When the recoil ejection of SiF from the surface of F-passivated Si(111) (one F per top-layer Si) (SiF group with 3 Si–Si bonds to the solid and its Si at 1.61 Å below the outermost atom, launched as a whole with 7.628 eV along the outward normal, 1.15 nm² surface cell, T = 0 K, single trajectory) is calculated with r²SCAN molecular dynamics, the ΔPE at 9.45 fs is 0.91 eV, the ΔPE at 20.08 fs is 2.82 eV, the ΔPE at 33.76 fs is 4.60 eV, the ΔPE at 50.28 fs is 5.17 eV, the ΔPE at 68.81 fs is 5.57 eV and the ΔPE at 91.69 fs is 6.39 eV.

When one impact of a neutral 15 eV He atom on clean (100)-oriented tungsten surface (normal impact, aim point at in-plane distances of 1.21 and 1.58 Å from two outermost-layer W atoms, sample at 0 K, depths referenced to the topmost host atom, negative outward) is calculated with r²SCAN molecular dynamics (remark: one trajectory, not a mean), the ΔPE at 18.2 fs is 8.93 eV, the ΔPE at 22.2 fs is 12.71 eV, the ΔPE at 28.8 fs is 8.28 eV, the ΔPE at 38.3 fs is 4.87 eV, the ΔPE at 44.7 fs is 1.99 eV and the ΔPE at 50.6 fs is 1.72 eV.